Computed values

HSE06 hybrid DFT predicts that a Ge vacancy with added 2 H near the interface of pseudomorphic Si0.5Ge0.5 on Si(001) (3.5 Å into the Si0.5Ge0.5 from interface 1) (remark: one site in one model; not checked against measurements) has a binding energy (positive if bound) relative to 2 free H atoms (charge -1 before and after) of 5.73 eV, a binding energy (positive if bound) relative to 2 free H atoms (charge -2 before and after) of 5.39 eV, a binding energy (positive if bound) relative to 2 free H atoms (Fermi level at mid-gap of Si0.5Ge0.5) of 5.80 eV and a binding energy (positive if bound) relative to 2 free H atoms (Fermi level at the CBM of Si0.5Ge0.5) of 5.41 eV. LDA on r²SCAN+rVV10 geometries predicts that the 7-cation-layer free-standing (0001) slab of hexagonal wurtzite ZnO (P63mc) (2×2 cell, with 2 × (OH⁻ added on the positive face and H⁺ added on the negative face), doped with 2 N for O and 1 O vacancy per 36 Å² cell, dopants in the outermost cation layer at the polarization's negative face) (remark: not checked against measurements) has a solution energy (taking up NH3 and giving off H2O) of 1.677 eV per N. LAK on r²SCAN geometries predicts that an O atom (bonded to 3 In and 1 Ga; 3.34 Å from the defect) at an O vacancy with one H 2.6 Å away (charge -1; as H on metal; the missing O was bonded to 3 In; the metals nearest to the vacant site are In at 1.6 Å, In at 2.2 Å, In at 2.5 Å, In at 2.8 Å and Ga at 3.0 Å) in amorphous oxide of In and Ga in the atomic ratio 3:1 (remark: such values missed their lab check; a learned potential made the glass; it may ionize in a larger cell; metals trap two of the electrons, and in HSE06 such forms are almost never as stable as charge +1) has a quadrupole coupling C_Q of ¹⁷O of 1.20 MHz. DD-PBE0 on HSE06 geometries predicts that Si on C's site next to interstitial F in 4H-SiC (space group P63mc) (4H polytype, charge 0, spin 1/2, on the hexagonal site of C, about Cs symmetry, nucleus: Si with 3 C at 1.84 to 1.86 Å and 1 Si at 2.24 Å, 2.24 Å from the atom with the most spin) (remark: this charge is never the stable one; the isotropic part lacks core polarization) has an isotropic ²⁹Si hyperfine coupling a of -90.3 MHz and an axial ²⁹Si hyperfine coupling b (A∥ = a + 2b) of -36.1 MHz. r2SCAN meta-GGA gives the Ti_Ru + H_i defect complex in Ru (space group P63/mmc) (96-site supercell) (remark: not checked against measurements) a binding energy (of the most stable configuration found, positive if they attract) of 0.171 eV. harmonic transition-state theory on optB88-vdW//rev-vdW-DF2 gives the reaction Co(CH2CHCH2)(CO)3* → Co(CH2CHCH2)(CO)2* + CO* on Co/Si-terminated CoSi(100) precovered with 2.6 N(CH3)2 per nm² (1.56 nm² cell) (remark: the same calculation in rev-vdW-DF2 missed its lab check on clean surfaces' barriers; may be too fast, as any rise to the separated fragments isn't counted) a log10 of the reaction probability per collision from the gas (300 °C, if the layer doesn't block it) of 0.0. rev-vdW-DF2 predicts that atomic iodine on Rh(111) at a preadsorbed hfac coverage of 1.3 nm⁻² (1.57 nm² cell, hfac: hexafluoroacetylacetonate) has a net Bader charge on the adsorbate of 0.06 e, a work function change on adsorption of -0.18 eV and a highest harmonic wavenumber of the adsorbate of 133 cm-1. PBEsol on rescaled r²SCAN geometries predicts that interstitial helium in Mo3Si (space group Pm-3n) (another low site, He next to 3 Mo and 1 Si, 1.66 Å from the nearest ideal Si site) (remark: not checked against measurements) has a relative energy (above r2SCAN's most stable site, which has He next to 3 Mo and 2 Si; without zero-point energy) of 0.26 eV. ωB97M-V//r²SCAN+rVV10 with a CCSD(T) cluster correction predicts that the reaction H(g) + Cl* → HCl(g) (abstraction by a radical) at a surface C atom on diamond(001)-2×1, otherwise covered with H (a neighbouring C bears H, 1.01 nm² cell) (remark: r2SCAN+rVV10 missed its lab check on barriers) has an activation barrier (from the adsorbed state) of 0.29 eV, a transition-state energy (relative to the separated reactants) of 0.30 eV, a reverse barrier (from the adsorbed products) of 1.00 eV and an overall barrier (largest rise from any state to a later one, desorption included) of 0.30 eV. r²SCAN+rVV10 gives an isolated Cr atom on Cl–Si(111) with one Cl bonded to every outermost Si atom a distance to the nearest Cl atom (at the easiest hop's saddle) of 2.33 Å, a height above the clean surface's outermost atom (at the easiest hop's saddle) of -0.21 Å and a magnitude of its Hirshfeld spin moment (at the easiest hop's saddle) of 4.25 μB. DFT (PBEsol) gives the solute element Pb at the (111)-oriented free surface of Cu (space group Fm-3m) (unreconstructed, with the B step (close-packed, with a triangular microfacet), on the vicinal (332) surface with terraces 11.7 Å wide, one Pb per 7.6 Å of step, with Pb as an adatom on the terrace, in an fcc hollow) a height above the unrelaxed terrace of 2.13 Å and a shortest Pb-Cu distance of 2.65 Å. ωB97M-V//r²SCAN+rVV10 predicts that Hf(NMe2)4 adsorbed on bare zinc-blende ZnS(110) (coverage 0.82 per nm², intact) (remark: the same calculation in r2SCAN+rVV10 missed its lab check) has an adsorption energy (negative if bound) of -2.10 eV.